Simulation summary

AlN(10-10) surface with one terminal Al-F bond per top-layer Al and one terminal N-H bond per top-layer N, etch step *AlF + *NH + HF(g) + HF(g) → *AlF-F + *NH-H + HF(g) (HF splitting its H-F bond over AlF and NH, with a second HF as the proton's relay), simulation cell of 0.93 nm² by rev-vdW-DF2//r2SCAN+rVV10 (remark: not checked against measurements) -> co-adsorption energy of both molecules before reaction (negative if bound) -0.90 eV, reaction energy (from the separated reactants to the separated products) 1.29 eV, reaction energy (from the separated reactants to the separated products, at the best site found) 0.99 eV, reaction energy (from the separated reactants to the adsorbed products, before desorption) 0.73 eV
(101) surface of α-cristobalite SiO2 with a single-silanol density of 4.9 nm⁻², etch step (*O)3Zr(OH) + HF(g) + H2O(g) → (*O)3ZrF + H2O(g) + H2O(g) (HF replacing OH, with H2O as the proton's relay; Zr in place of the reacting Si atom), simulation cell of 1.63 nm² by r2SCAN+rVV10 (remark: not checked against measurements; a lower adsorbed state, with the proton already passed, may exist) -> co-adsorption energy of both molecules before reaction (negative if bound) -1.45 eV
fluorinated monoclinic ZrO2(-111), with 18.0 F per nm², etch step *ZrF5 + *O + HF(g) + H2O(g) → *ZrF5-F + *O-H + H2O(g) (HF splitting its H-F bond over ZrF5 and O, with H2O as the proton's relay), 1.33 nm² cell by r2SCAN+rVV10 (remark: not checked against measurements; the surface is metastable, as it has a lower form) -> co-adsorption energy of both molecules before reaction (negative if bound) -1.78 eV
β-Si3N4(0001) with 6.0 NH2 and 6.0 NH per nm², etch step (*N)2(*NH)SiF + H2O(g) + H2O(g) → (*N)2SiF(OH)···*NH2 + H2O(g) (H2O adding across the Si-N back bond (to *NH), with a second H2O as the proton's relay), 1.50 nm² cell by r2SCAN+rVV10 (remark: not checked against measurements) -> co-adsorption energy of both molecules before reaction (negative if bound) -1.00 eV, reaction energy (from the separated reactants to the separated products) 0.54 eV, reaction energy (from the separated reactants to the adsorbed products, before desorption) 0.06 eV, desorption energy of the gaseous product 0.48 eV
hydrogen-terminated silicon (110) with one Si-H bond per top-layer atom, etch step (*Si)(*SiH)2SiF + HF(g) + NH3(g) → (*Si)(*SiH)SiF2 + *SiH2 + NH3(g) (HF breaking the Si-Si chain bond, with NH3 as the proton's relay), simulation cell of 1.25 nm² by HSE06-D3(BJ)//r2SCAN+rVV10 with a CCSD(T) cluster correction (remark: not checked against measurements) -> co-adsorption energy of both molecules before reaction (negative if bound) -0.82 eV, reaction energy (from the separated reactants to the separated products) -0.33 eV, reaction energy (from the separated reactants to the adsorbed products, before desorption) -0.52 eV, desorption energy of the gaseous product 0.18 eV
InP(100)-(2×2), ending in P dimers with one H each, etch step *In + *PH + HF(g) + HF(g) → *In-F + *PH-H + HF(g) (HF splitting its H-F bond over In and PH, with a second HF as the proton's relay), surface area of 1.39 nm² per cell by rev-vdW-DF2//r2SCAN+rVV10 (remark: not checked against measurements) -> co-adsorption energy of both molecules before reaction (negative if bound) -0.93 eV, reaction energy (from the separated reactants to the separated products) -0.52 eV, reaction energy (from the separated reactants to the adsorbed products, before desorption) -1.01 eV, desorption energy of the gaseous product 0.49 eV
hydroxylated monoclinic-phase HfO2(-111) with a terminal OH density of 2.3 nm⁻², a bridging OH density of 2.3 nm⁻² and 2.3 H2O per nm², etch step *Hf + *OH + HF(g) + NH3(g) → *Hf-F + H2O(g) + NH3(g) (HF turning OH into H2O, with NH3 as the proton's relay), surface area of 1.31 nm² per cell by ωB97M-V//r2SCAN+rVV10 (remark: not checked against measurements) -> co-adsorption energy of both molecules before reaction (negative if bound) -2.03 eV, reaction energy (from the separated reactants to the separated products) -0.25 eV, reaction energy (from the separated reactants to the separated products, at the best site found) -0.48 eV
non-crystalline Si2N2O with functional groups at areal densities of 1.7 nm⁻² (NH2), 3.4 nm⁻² (OH) and 3.4 nm⁻² (NH), etch step (*NH)2(*O)Si(OH) + HF(g) + H2O(g) → (*NH)(*O)SiF(OH) + *NH2 + H2O(g) (HF breaking the Si-N back bond, with H2O as the proton's relay), reacting Si: initial d(Si-O) = 1.62, 1.66 Å, d(Si-N) = 1.70, 1.73 Å, 1.73 Å bond broken, 1.18 nm² supercell by rev-vdW-DF2//r2SCAN+rVV10 (remark: not checked against measurements; one patch of a glass that a learned potential made; one site of one small amorphous model; the surface is metastable, as it has a lower form) -> co-adsorption energy of both molecules before reaction (negative if bound) -1.36 eV, reaction energy (from the separated reactants to the separated products, at the best site found) -1.09 eV